Calculated properties

| crystal | space group | theory | V/N [Å3/atom] |
|---|---|---|---|
| tetragonal CeCu2Pb2 | I4/mmm | DFT-HSE06 | 23.2 |